Crystal & Symmetry & Theory & Remark & Energy relative to the composition-weighted average of CsHO and KHO in their Cmc21 forms [meV atom⁻¹] \\
\hline
triclinic KCs3H4O4 & P1 & HSE06 & doubtful: it includes the strain energy of another functional's geometry & 13.44 \\
CsK3H4O4 & P1 & RPA@r2SCAN & doubtful: it includes the strain energy of another functional's geometry & 24.97 \\